Calculated properties

* P-4m2 InGaP2(001) [zincblende (100)] on I-42d MgGeP2(001): r²SCAN+rVV10 with HSE06 band edges (remark: not checked against measurements) conduction band offset of the film with respect to the substrate 0.02 eV